Computed values

rhombohedral LuBiO3 (R3c, No. 161) by HSE06 -> calculated widest gap near the Fermi level 4.410 eV, calculated gap between filled and empty levels 4.410 eV
orthorhombic La4GeP2 (1 1 0) surface (Cmcm, No. 63), 8.1 Å thick by r²SCAN -> mean distance to the nearest neighbour 2.856 Å, distance between the film's outermost nuclei 7.896 Å, shortest distance between two atoms 2.775 Å
trigonal SrCa2Te3 (10-10) surface (P-3m1, No. 164), 11.8 Å thick by GAM (remark: doubtful: it includes the strain energy of another functional's geometry) -> surface energy 0.77 J/m2
rhombohedral YAlCO (R-3m, No. 166) by HSE06 -> lattice constant a 3.452 Å, lattice constant c 30.85 Å, density 4.502 g/cm³, mean distance to the nearest neighbour 2.035 Å, shortest distance between two atoms 1.815 Å
La4GaSn3 (Pmm2), Si substituting for Ga, 1 in 4 by LDA -> density of states within about 0.4 eV of the Fermi level 0.800 states/eV per atom
GdNi2O4 (I41/a), Zn substituting for Ni, 1 in 8 by HISS -> net spin moment of the cell 32 μB, largest spin moment on one atom 6.936 μB
Ge7Si4C (Cm), neutral Ge vacancy (site 6 of 7), 36-atom cell by HSE06 -> density of states within about 0.4 eV of the Fermi level 0.168 states/eV per atom
cubic Hf6Zr2N (Fm-3m, No. 225), neutral Zr vacancy defect, 36-atom simulation cell by rev-vdW-DF2 -> density of states within about 0.4 eV of the Fermi level 1.056 states/eV per atom
rhombohedral Sr4HgPb2 (R-3m, No. 166), Lu on the Sr site (7-fold site), 1/16 substitution by HSE06 -> substitution energy 0.62 eV
monoclinic Sc2Zr2N3 (0 0 1) surface (C2/m, No. 12), 10.9 Å thick by SOGGA -> work function 3.38 eV
monoclinic Hf6Zr2C3N5 (Cm, No. 8), neutral C vacancy defect (site 3 of 3), 48-site supercell, all Δμ = 0 relative to the elemental phases by r2SCAN+D3(BJ) (remark: doubtful: it includes the strain energy of another functional's geometry) -> formation energy 2.10 eV
hexagonal Cu7Zn2 (10-10) surface (P-62m, No. 189), 18.0 Å thick by GAM -> calculated band gap 0.00 eV